Computed values

When CdGaAlTe4 (I-4) is calculated with r2SCAN+rVV10 shifted to the HSE06 gap, the refractive index n (λ → ∞) is 2.81, the ε_inf is 7.91, the refractive index n (λ = 589 nm) is 3.23, the long-wavelength birefringence is 0.011, the 589 nm birefringence is 0.007 and the direct absorption onset at α = 1 μm⁻¹ is 2.18 eV. We ran r2SCAN+U on CuFe5(PO4)6 (No. 146) and found that its number of electrons in occupied 3d states per Cu atom is 8.9, its copper 3d band centre (filled states only, valence band top at zero) is -4.84 eV, its number of electrons in occupied 3d states per Fe atom is 5.6, its iron 3d band centre (filled states only, valence band top at zero) is -5.96 eV, its number of electrons in occupied 3p states per P atom is 1.0 and its phosphorus 3p band centre (filled states only, valence band top at zero) is -5.13 eV. We ran r²SCAN on TlIr(SO4)2 (P-3) and found that its energy separation between the two highest valence bands is 0.28 eV. We ran r²SCAN on Zr5Sn4 (No. 193) and found that its calculated band gap with SOC is 0.00 eV. When BaCaCu2As2 (No. 164) is calculated with r²SCAN, the interband contribution to ε2 at 0.5 eV is 0.17, the interband contribution to ε2 at 0.75 eV is 0.08, the interband contribution to ε2 at 1 eV is 0.15, the interband contribution to ε2 at 1.25 eV is 2.6, the interband contribution to ε2 at 1.5 eV is 5.4 and the interband contribution to ε2 at 2 eV is 15. We ran HSE on Ba2EuNpO6 (No. 14) and found that its calculated min. direct gap is 1.37 eV. We ran r²SCAN on Sr2Ir3PdAs4 (P-4m2) and found that its interband contribution to ε2 at 3 eV is 7.1 and its interband contribution to ε2 at 5 eV is 7.3. When C18H16O5S (No. 2) is calculated with r2SCAN+rVV10, the energy separation between the two highest valence bands is 0.01 eV.